rev-vdW-DF2 run on transition state for B diffusion into Al-terminated Al₃Ti(110), 1.4 B atoms/nm², between its most stable site up to 2.15 Å deep and that 2.15 to 5 Å deep finished: vibrational wavenumber of B in the frozen host (lower of two modes normal to the path) = 499 cm⁻¹, B vib. freq. (fixed host, higher of 2 modes ⊥ to path) = 773 cm⁻¹
DFT (r2SCAN) run on additional B atom in a-WSi₂, in one cell, at the most stable site, with nearby atoms Si 2.20, W 2.23, Si 2.37, Si 2.37, W 2.39, W 2.41, W 2.45 Å away (remark: a most stable site has a host atom moved to another place, and a lower one may have been missed; a learned potential made the glass) finished: lowest of the three normal-mode frequencies of boron in a rigid host = 245 cm⁻¹, vibrational wavenumber of B in the frozen host (intermediate of three modes) = 384 cm⁻¹, boron vibrational wavenumber in the fixed host (highest of three modes) = 611 cm⁻¹
rev-vdW-DF2 run on Co/Si-terminated CoSi₂(110) with B in a subsurface interstitial position, 1.2 B atoms/nm², most stable site 2.15 to 4.3 Å deep finished: lowest of the three B normal-mode frequencies in a rigid host = 401 cm⁻¹, B local vibrational mode (LVM) frequency, middle of three, host frozen = 449 cm⁻¹, ν_max(B) (highest of 3 modes, fixed host) = 664 cm⁻¹
rev-vdW-DF2 run on B at a subsurface interstitial site of Mo(111), 1.9 B atoms/nm², most stable site up to 2.15 Å deep (remark: a host atom moved far off its site) finished: lowest of the three B normal-mode frequencies in a rigid host = 236 cm⁻¹, B local vibrational mode (LVM) frequency, middle of three, host frozen = 239 cm⁻¹, ν_max(B) (highest of 3 modes, fixed host) = 768 cm⁻¹
DFT (r2SCAN) run on additional B atom in a-Ti₄₂Si₈N₅₀, in one cell, at the most stable site, with nearby atoms N 1.50, N 1.50, Si 2.10, Ti 2.40, Ti 2.81, Ti 2.96, Ti 2.97 Å away (remark: a learned potential made the glass) finished: lowest of the three normal-mode frequencies of boron in a rigid host = 410 cm⁻¹, vibrational wavenumber of B in the frozen host (intermediate of three modes) = 730 cm⁻¹, boron vibrational wavenumber in the fixed host (highest of three modes) = 769 cm⁻¹